Calculated properties

Crystal  Space group  Theory  Result
KLiHgSe2  C2/m  r²SCAN+rVV10  m_e*[010] 0.12 m₀; conduction-band effective mass along the [101] axis 0.19 m₀; electron effective mass along a direction 20° from [10−1] 0.44 m₀
LiBaDyTe3  Cmcm  r²SCAN+rVV10  electron DOS effective mass 0.47 m₀; conduction band effective density of states N_c at room temperature 8e+18 cm⁻³; energy difference between the first and second conduction bands 0.47 eV; hole effective mass 0.52 m₀; valence-band density-of-states effective mass 0.65 m₀; effective DOS N_v (T = 300 K) 1.3e+19 cm⁻³
LaYC3  I213  r2SCAN  average volume per atom 15.6 Å³/atom
K3ScSb2  Ibam  r²SCAN+rVV10  pressure coefficient of the band gap dE_g/dP -39.6 meV/GPa; calculated V(dE_g/dV) 0.61 eV; calculated logarithmic volume derivative of the minimum direct bandgap 0.61 eV; bulk modulus −V(∂P/∂V) 15.5 GPa